Calculated properties

Si: silicon with 3 H added, structure e30463
functional: PBEsol
net change in energy since the start: -0.05 eV